Calculated properties

When a complex of a Zn vacancy and interstitial H in wurtzite ZnO (#186) (net magnetization 1 μB (q = 0), 0 μB (q = -1)) is calculated with DD-r2SCAN, the ΔQ in the one-dimensional configuration coordinate diagram (0/-1) is 2.85 amu^½ Å and the largest shift in atomic position between the relaxed 0 and -1 charge states is 0.18 Å. We ran DFT-r2SCAN on an O atom (bonded to 2 Ga and 1 Zn; to 3 Ga and 1 Zn without the defect; 3.11 Å from the defect) at an O vacancy holding one H (charge +1; as H on metal; the missing O was bonded to 3 Ga; nearest metals Ga at 1.8 Å, Ga at 2.3 Å, Ga at 3.1 Å, Zn at 3.1 Å and Ga at 3.5 Å) in amorphous Ga-Zn mixed oxide with a molar Ga-to-Zn ratio of 5:1 (remark: such values missed their lab check; a learned potential made the glass) and found that its ¹⁷O NMR quadrupolar coupling parameter C_Q is 6.02 MHz and its asymmetry ηQ of the quadrupole coupling tensor is 0.33. When the reaction NH3* + O* → NH2* + OH* on Rh(100) is calculated with optB88-vdW//rev-vdW-DF2 (remark: the same calculation in rev-vdW-DF2 missed its lab check; the barrier may be too low, as DFT didn't follow the whole path), the activation barrier with respect to the separately adsorbed reactants is 0.51 eV. When an In atom (bonded to 5 O; 3.96 Å from the defect) at an O vacancy with one H 3.9 Å away (charge -1; as H on metal; the missing O was bonded to 2 Ga and 1 Zn; the metals nearest to the vacant site are Ga at 1.3 Å, Ga at 2.1 Å, In at 2.1 Å, Ga at 3.3 Å and Ga at 3.4 Å) in amorphous In-Ga-Zn oxide (In:Ga:Zn = 1:2:1) is calculated with LAK on r2SCAN geometries (remark: such values missed their lab check, which had only other elements; a learned potential made the glass; metals trap two of the electrons, and in HSE06 such forms are almost never as stable as charge +1), the indium-115 quadrupolar coupling C_Q is 289 MHz. When the reaction Si-CH3 + HBr → Si-Br + CH4 of one molecule with one Si-CH3 bond in porous organosilica glass (SiCOH) with Me/Si = 2/3 (simulation cell: Si27C18O45H54) (at one 1.84 Å bond picked for a low product, with the attacked Si bonded to 3 O and 1 C, and the leaving C to 3 H and 1 Si at angles of 110°, 111° and 111° to the bond, before the molecule comes) is calculated with r2SCAN+rVV10 (remark: the glass is a bond-switching model), the QTAIM charge of the attacked Si center is 3.16 e and the Bader charge of the leaving carbon is -0.74 e. When a complex of a substitutional Ga impurity at the Al site and an Al vacancy in α-Al2O3 (#167) (charge -1, spin 1, about C1 symmetry, nucleus: Al with 6 O at 1.89 to 1.94 Å, part of the defect, 3.74 Å from the atom with the most spin) is calculated with DFT-HSE06, the ²⁷Al nuclear quadrupole coupling constant (NQCC) is 3.84 MHz, the asymmetry of the EFG tensor is 0.43 and the integrated spin magnetization in the atom's Voronoi volume is 0.000 electrons. When an F atom (bonded to N; one of 3 alike) of intact adsorbed NF3 on bare monoclinic-phase HfO2 (-111) substrate (adsorption density 0.76 nm⁻²) is calculated with r2SCAN on r2SCAN+rVV10 geometries (remark: at best metastable, as a reacted form is lower; less sure, as electrons probably drifted into a level that the hole pulls down), the Q_Bader of F (final state, incl. core-hole charge) is 0.21 e and the gain in QTAIM electron population of the adsorbate due to the core hole (exaggerates the charge transfer) is 0.32. We ran harmonic transition-state theory on RPBE//rev-vdW-DF2 on dissociation of adsorbed SiH3Cl into SiH3* and Cl* on the Co/Si-terminated (100) surface of CoSi at an EtCp precoverage of 1.9 nm⁻² (slab cell with a surface area of 1.56 nm²) (remark: it may split as it lands) and found that its log10(kf/s⁻¹) at 200 °C is 7.1, its log10(kf/s⁻¹) at 300 °C is 8.1 and its log10(kf/s⁻¹) at 400 °C is 8.9. We ran PBEsol ΔSCF on r2SCAN+rVV10 geometries on a C atom (bonded to 4 C) of intact adsorbed tBuCOOH on OH-terminated m-ZrO2(-111) (4.5 bridging OH nm⁻²) (adsorption density 0.75 nm⁻²) (remark: its lab check passed, but had no case like this; at best metastable, as a reacted form is lower) and found that its EB(C 1s) (adsorbate-free surface E_vac = 0, calibrated to one experimental line) is 290.67 eV. When a substitutional Os impurity at the Ge site in rutile GeO2 (#136) (net magnetization 3 μB (q = +1), 2 μB (q = 0)) is calculated with DFT-HSE06 (remark: the spin is unsure; such energies were too low in their lab check), the Eem for electron capture at q = +1 (vertical, if radiative) is 1.37 eV, the vertical photoionisation energy for electron release from charge state 0 is 2.80 eV, the vertical emission energy for recombination of a valence band hole with the defect in charge state 0 is 0.97 eV and the vertical photoionisation energy for hole release from charge state +1 is 2.40 eV. We ran DD-PBE0 on HSE06 geometries on Bi on Si's site in beta-Si3N4 (P63/m) (charge 0, spin 1/2, about Cs symmetry, nucleus: N with 2 Si at 1.68 to 1.69 Å and 1 Bi at 2.09 Å, 3.48 Å from the atom with the most spin) (remark: this charge is never the stable one) and found that its isotropic ¹⁴N hfcc is 38.5 MHz, its ¹⁴N dipolar HFCC A_dip (A∥ = A_iso + 2A_dip) is 8.19 MHz, its e²Qq/h (¹⁴N) is -2.64 MHz and its integrated spin magnetization in the atom's Voronoi volume is 0.145 electrons. When a complex of a substitutional Pt dopant and a substitutional Te dopant in diamond cubic Si (charge 0, atom: Si with 1 Pt at 2.31 Å and 3 Si at 2.32 to 2.33 Å, 2.3 Å from the defect) is calculated with r2SCAN ΔSCF (remark: such values missed their lab check; the ground state's spin is unsure; one k-point can split like atoms by about 0.3 eV; the frozen core may make Si's shifts 10 to 20% too large), the Si 2p core-electron binding energy shift (ΔCEBE) relative to the pristine lattice is -0.76 eV, the initial-state Si 2p binding-energy shift with respect to the pristine crystal is -0.73 eV and the final-state term of the Si 2p CLS (referenced to the defect-free bulk) is -0.03 eV. We ran LAK on r2SCAN geometries on an In atom (bonded to 5 O; to 6 O without the defect; 3.05 Å from the defect) at an O vacancy with one H 3.2 Å away (charge -1; as H on metal; the missing O was bonded to 3 In and 1 Ga; the metals nearest to the vacant site are Ga at 1.7 Å, In at 1.8 Å, In at 2.5 Å, Ga at 3.6 Å and Ga at 3.7 Å) in amorphous In-Ga oxide (In:Ga = 1:1) (remark: such values missed their lab check, which had only other elements; a learned potential made the glass; metals trap two of the electrons, and in HSE06 such forms are almost never as stable as charge +1) and found that its indium-115 quadrupolar coupling C_Q is -176 MHz. We ran binary-encounter-Bethe (BEB) theory on G0W0 levels//ωB97X-D3(BJ) on gaseous BH3(CO) (name: carbonyltrihydridoboron) (remark: this method missed its lab check) and found that its total electron-impact ionization cross section at the peak is 6.00 Å². When the reaction CH2NH2* → CH2* + NH2* on Al/Ru-terminated RuAl(110) is calculated with harmonic transition-state theory on r2SCAN+rVV10//rev-vdW-DF2 (remark: the same calculation in rev-vdW-DF2 missed its lab check on barriers; the slab's lower magnetic state isn't used; further bonds break past the saddle), the log10(kf/s⁻¹) at 200 °C is 5.8, the log10(kf/s⁻¹) at 300 °C is 7.1, the log10(kf/s⁻¹) at 400 °C is 8.0 and the log10 of the site-normalized backward rate constant in s⁻¹ at unit coverages, 300 °C is 2.2. We ran transition-state theory on r2SCAN+rVV10 on the reaction Si-C + HCl → Si-Cl + H-C of one molecule with one Si-C bond in amorphous SiC:H with a hydrogen content of 42 at.% (simulation cell Si40C44H60) (one 1.89 Å Si–C bond selected for low product energy, attacked Si with 4 C neighbours, leaving C with 1 H and 3 Si neighbours at 84°, 113° and 116° to the bond) (remark: not checked against measurements; the glass is a bond-switching model; may be several orders of magnitude too high; no tunnelling or back reaction) and found that its decadic logarithm of the rate coefficient in s⁻¹ for a molecule in the site neighbouring the bond at 25 °C is -11.0 and its log₁₀ of the pseudo-first-order rate constant per bond in s⁻¹, in equilibrium with gas at 1 bar and 25 °C is -19.8. When a Zn atom (with a share of the trapped electrons; neighbours O at 1.97, 2.00 and 2.03 Å; nearest metal Ga at 2.37 Å; 2.61 Å from the defect) at interstitial H (charge -1; as a hydroxyl; nearest metals Zn at 2.4 Å, Zn at 2.5 Å, Zn at 2.6 Å, Zn at 2.6 Å and Ga at 3.2 Å) in amorphous Ga-Zn mixed oxide with a molar Ga-to-Zn ratio of 1:2 is calculated with r2SCAN ΔSCF (remark: not checked against measurements; a learned potential made the glass; metals trap two of the electrons, and in HSE06 such forms are almost never as stable as charge +1; includes a lasting rearrangement of the glass; without the cell's charged background, about 0.2 eV higher per unit of positive charge), the zinc 2p core-level binding energy minus its mean value in the film without defects is -0.38 eV. We ran ωB97M-V with measured sublimation enthalpies on the reaction W((CH3)3CN)2(N(CH3)2)2(g) → W(s) + 2 CH3C(CH2)CH3(g) + 2 CH3NCH2(g) + 2 H2(g) + N2(g) (remark: this method missed its lab check) and found that its ΔH(298 K) of reaction is 2.82 eV. When an In atom (bonded to 6 O; 3.01 Å from the defect) at an O vacancy with one H 2.5 Å away (charge -1; as H on metal; the missing O was bonded to 3 In and 1 Zn; the metals nearest to the vacant site are In at 1.6 Å, In at 1.8 Å, Zn at 2.7 Å, In at 2.7 Å and In at 3.3 Å) in amorphous In-Ga-Zn-O (In:Ga:Zn = 5:1:3) is calculated with DFT-r2SCAN (remark: such values missed their lab check, which had only other elements; a learned potential made the glass; metals trap two of the electrons, and in HSE06 such forms are almost never as stable as charge +1), the indium-115 quadrupolar coupling C_Q is -244 MHz and the asymmetry ηQ of the quadrupole coupling tensor is 0.68. We ran r2SCAN with half a core hole on an O atom (neighbours Ga at 1.84 Å (which has 4 O), Ga at 1.86 Å (4 O), In at 2.13 Å (5 O); 2.41 Å from the defect) at an O vacancy (charge +2; the missing O was bonded to 2 In and 1 Ga; nearest metals Ga at 2.1 Å, In at 2.2 Å, In at 2.3 Å, In at 3.1 Å and Zn at 3.4 Å) in amorphous In-Ga-Zn oxide (In:Ga:Zn = 3:1:1) (1 eV broadening, energy scale calibrated to ZnO's measured peak) (remark: not checked against measurements; a learned potential made the glass) and found that its σ_peak of the O K-edge absorption (single peak) is 1.24 Mb. When a neutral Si atom on C's site in H-terminated (111) face of diamond (in-plane supercell area 0.88 nm²) is calculated with ωB97M-V//r2SCAN+rVV10 (remark: r2SCAN+rVV10 missed its lab check), the E_seg(8→1) (negative = favourable) is -1.66 eV, the segregation energy from the eighth atomic layer to the second atomic layer (negative if favourable) is -1.35 eV, the energy change on moving the substituent from the eighth atomic layer to the third (negative if favourable) is -0.49 eV and the energy of segregation from the 8th to the 4th atomic layer (negative when favoured) is -0.10 eV. When Al(CH3)2 adsorbed on Al-terminated γ-TiAl(110) precovered with 3.7 CH3CH(CH3)O per nm² (1.37 nm² cell) is calculated with RPBE//rev-vdW-DF2 (remark: the same calculation in rev-vdW-DF2 missed its lab check on clean surfaces; the layer rearranges into a higher form than its reference, and a lower one may exist; the search may have missed a lower arrangement of the layer), the energy of formation from Al(s), CH4(g) and H2(g) is 1.41 eV. When vacancy-mediated Na diffusion in Hf (#194) (occupying the Hf lattice site, associated with a missing Hf atom) is calculated with PBEsol on r2SCAN geometries (remark: the same calculation in r2SCAN missed its lab check on differences between solutes), the diffusion activation energy at the equilibrium vacancy concentration is 3.19 eV and the Ea for diffusion at constant cv is 0.84 eV. When an O atom (neighbours Ga at 1.83 Å (which has 4 O), In at 2.11 Å (5 O), Zn at 2.18 Å (4 O), In at 2.33 Å (6 O); 1.65 Å from the defect) at an O vacancy (charge +2; the missing O was bonded to 1 In, 2 Ga and 1 Zn; nearest metals Zn at 2.2 Å, Ga at 2.3 Å, Ga at 2.4 Å, In at 2.5 Å and Zn at 3.4 Å) in amorphous In-Ga-Zn-O (In:Ga:Zn = 3:1:2) (smeared by 1 eV, energy axis anchored to the peak position measured for ZnO) is calculated with LAK with a full core hole on r2SCAN geometries (remark: not checked against measurements; a learned potential made the glass), the X-ray absorption cross-section σ at O K-edge peak 1 of 3 is 0.99 Mb, the X-ray absorption cross-section σ at the 2nd of 3 O K-edge peaks is 0.93 Mb and the O K-edge XANES peak cross-section (peak 3 of 3) is 0.41 Mb. When the reaction Ga(NMe2)* + 2 F* → Ga vacancy + GaF2(NMe2)(g) at a top Ga atom (originally bonded to 6 F) on GaF3(01-12) surface at a six-coordinate site (2.01 nm² slab cell) is calculated with ωB97M-V//r2SCAN+rVV10 (remark: not checked against measurements; a state may be metastable), the desorption energy (E_des) of the etch product is 4.45 eV. We ran rev-vdW-DF2 on the reaction Hf(CH3)Cp2* → HfCp2* + CH3* on Hf/N-terminated HfN(100) (remark: the saddle has no imaginary mode on a rigid slab) and found that its length of the breaking Hf-C bond in the transition state is 3.78 Å, its transition-state net Bader charge of the adsorbate is -0.73 e and its change in forward activation energy on including zero-point energy is -0.07 eV. We ran DFT-r2SCAN on an O atom (bonded to 3 Ga; 2.59 Å from the defect) at an O vacancy (charge 0; the missing O was bonded to 3 Ga; nearest metals Ga at 1.4 Å, Ga at 1.5 Å, Ga at 2.8 Å, Ga at 3.4 Å and Ga at 3.6 Å) in amorphous Ga-Zn oxide (Ga:Zn = 2:1) (remark: such values missed their lab check; a learned potential made the glass; includes a lasting rearrangement of the glass) and found that its ¹⁷O NMR quadrupolar coupling parameter C_Q is 6.55 MHz and its asymmetry ηQ of the quadrupole coupling tensor is 0.51. We ran rev-vdW-DF2 on the reaction Ni(tmeda)(C2H5)Cl* → Ni(tmeda)(C2H4)Cl* + H* on Ni(111) (tmeda: tetramethylethylenediamine) (remark: this method puts whole depositions too far uphill) and found that its reaction energy for separately adsorbed reactants and products is -0.43 eV. We ran r2SCAN+rVV10//rev-vdW-DF2 on dissociation of adsorbed SiBr2I2 into SiBrI2* and Br* on Si-terminated Mo5Si3(110) (remark: the same calculation in rev-vdW-DF2 missed its lab check; a much lower path may exist; DFT didn't follow the whole path) and found that its activation barrier relative to the adsorbed reactant is 1.76 eV and its transition-state energy referenced to the vapour-phase reactant is -0.65 eV. We ran r2SCAN+rVV10 on a neutral B atom on In's site in bare InP(001)(2×4) mixed-dimer surface (in-plane supercell area 2.77 nm²) (remark: includes a rearrangement of the surface) and found that its mean length of the B atom's bonds to the host (in the second atomic layer (a fourfold site next to one cation)) is 1.95 Å. We ran HSE06+D3(BJ)//r2SCAN+rVV10 on an isolated Pd adatom on single-layer WSe2 (remark: the same calculation in r2SCAN+rVV10 missed its lab check on metal adatoms) and found that its energy change on adsorbing an isolated atom on the surface (negative if bound) is -2.032 eV. When the elementary step Ir(CH2CHCH2)2* + * → Ir(CH2CHCH2)(CH2CHCH)* + H* on Ir(100) is calculated with RPBE//rev-vdW-DF2 (remark: this method puts whole depositions too far uphill), the reaction energy for separately adsorbed reactants and products is -0.52 eV.